First-principles data

With perturbation theory (r2SCAN), we obtain for monoclinic ordered Cd0.5Zn0.5Te0.75S0.25 [C2] a high-frequency dielectric constant ε∞ used in the AMSET calculation of 7.3. With perturbation theory (r2SCAN), we obtain for orthorhombic MgCd2Se2S [Cmc21] a high-frequency dielectric constant ε∞ used in the AMSET calculation of 5.3. Calculations on CdI2-type SiS2 [P-3m1] with perturbation theory (r2SCAN) yield a high-frequency dielectric constant ε∞ used in the AMSET calculation of 6.2. Calculations on ZrCuSiAs-type LaZnAsO [P4/nmm] with perturbation theory (r2SCAN) yield a high-frequency dielectric constant ε∞ used in the AMSET calculation of 8.8. With perturbation theory (r2SCAN), we obtain for Si2TeS2 [Cc] a high-frequency dielectric constant ε∞ used in the AMSET calculation of 6.0. Calculations on orthorhombic WSeS (tungsten sulfoselenide) [Pnma] (temperature: 300, bands: hse06, carriers: holes, doping: 19) with perturbation theory (r2SCAN) yield a high-frequency dielectric constant ε∞ used in the AMSET calculation of 11.1. Calculations on cubic Al4Bi3As [P-43m] (temperature: 900, bands: hse06, carriers: electrons, doping: 19) with perturbation theory (r2SCAN) yield a high-frequency dielectric constant ε∞ used in the AMSET calculation of 13.2. With perturbation theory (r2SCAN), we obtain for RbGe3As3 [Pnma] a high-frequency dielectric constant ε∞ used in the AMSET calculation of 9.0. With perturbation theory (r2SCAN), we obtain for tetragonal ordered Cd0.8Zn0.2Se [I-4] (temperature: 900, bands: hse06, carriers: electrons, doping: 19) a high-frequency dielectric constant ε∞ used in the AMSET calculation of 6.5. Calculations on Rb2W2O7 [P21/c] with perturbation theory (r2SCAN+U) yield a high-frequency dielectric constant ε∞ used in the AMSET calculation of 3.7. Calculations on orthorhombic As2S3 (arsenic(III) sulfide) [Pnma] with perturbation theory (r2SCAN) yield a high-frequency dielectric constant ε∞ used in the AMSET calculation of 10.5. Calculations on tetradymite-type Sb2Te2S [R-3m] (temperature: 600, bands: hse06, carriers: electrons, doping: 19) with perturbation theory (r2SCAN) yield a high-frequency dielectric constant ε∞ used in the AMSET calculation of 21.1. Calculations on tetragonal ordered CdGe0.5Si0.5P2 [I-4] (temperature: 600, bands: hse06, carriers: holes, doping: 19) with perturbation theory (r2SCAN) yield a high-frequency dielectric constant ε∞ used in the AMSET calculation of 10.2. With perturbation theory (r2SCAN), we obtain for tetragonal ordered Mg0.25Zn0.75Te [I-42m] a high-frequency dielectric constant ε∞ used in the AMSET calculation of 7.0. With perturbation theory (r2SCAN), we obtain for orthorhombic Mg2HgTe3 [Imm2] (temperature: 600, bands: hse06, carriers: holes, doping: 19) a high-frequency dielectric constant ε∞ used in the AMSET calculation of 6.6. Calculations on trigonal MgCd2O3 [P-3m1] (temperature: 300, bands: hse06, carriers: holes, doping: 19) with perturbation theory (r2SCAN) yield a high-frequency dielectric constant ε∞ used in the AMSET calculation of 4.7. Calculations on monoclinic Mg2CdTe3 [Cc] with perturbation theory (r2SCAN) yield a high-frequency dielectric constant ε∞ used in the AMSET calculation of 5.6. With perturbation theory (r2SCAN), we obtain for monoclinic CsGaSe3 [P21/c] a high-frequency dielectric constant ε∞ used in the AMSET calculation of 4.6.